Formula & System & Theory & Remark & Result \\
\hline
bare Cu(111) & dicobalt hexacarbonyl tert-butylacetylene adsorbed, 1.48 nm² cell & r2SCAN+rVV10 & a lower, reacted state exists; the adsorbed molecule has a nearly broken bond & shortest carbon–copper distance, from the molecule to the surface 2.01 Å; shortest cobalt–copper distance, from the molecule to the surface 2.51 Å; maximum Co-Co bond elongation in the molecule upon adsorption 41 %; sum of the Bader net atomic charges over the adsorbed molecule -0.97 e \\
clean TiN(100) & Mo(CO)6 adsorbed on a full inhibitor layer of (dimethylamino)dimethyl(octyl)silane (bound by SiMe2(nOct)(NMe2) → SiC12H28N* + ½ H2; 1.1 per nm²), less one molecule per cell,, surface cell area 1.78 nm² & r2SCAN+rVV10 & not checked against measurements; its electronic state is in doubt & E_ads of the molecule (negative = bound) -1.83 eV \\